## β-Si₃N₄(0001) functionalized with NH₂ at 6.0/nm² and NH at 6.0/nm², band of the C-H stretch of CH2 bonded to two C (the higher in wavenumber of 2 such; one mode per cell) at the reacting site after the step Ru(chd)(CO)3 → Ru(chd)(CO)2* + CO (chd = 1,3-cyclohexadiene), cell area 1.5 nm²
PBEsol results
remark: not checked against measurements; the product may have lower forms
infrared intensity (per cell, field normal to the surface): 12 km/mol

## lone Ru adatom at an A step (square microfacet) of Ru(0001), with W at every third step-edge site
PBEsol results
remark: the added element's arrangement is assumed
distance to the nearest W atom (at the step's foot): 2.49 Å
Bader charge (at the step's foot): -0.16 e
magnitude of its Hirshfeld spin moment (at the step's foot): 0.00 μB

## gaseous AlCl3(NHMe2), name: trichloro(dimethylamine)aluminium
binary-encounter-Bethe (BEB) theory on G0W0 levels//ωB97X-D3(BJ) results
remark: not checked against measurements
total electron-impact ionization cross section at 100 eV: 20.3 Å²
total electron-impact ionization cross section at 200 eV: 15.7 Å²
total electron-impact ionization cross section at 500 eV: 9.01 Å²
total electron-impact ionization cross section at 1000 eV: 5.41 Å²

## isolated slab with 6 metal-atom layers built from bulk ferroelectric Pca21 HfO₂ in the (100) orientation, polar along c, each face carrying 1 NH₃ per 25 Å² surface cell
one-shot HSE06 on r²SCAN+rVV10 orbitals and geometries results
remark: not checked against measurements; the bare film is only metastable
energy change from the bare film (per NH3 taken up, negative if favorable): -1.019 eV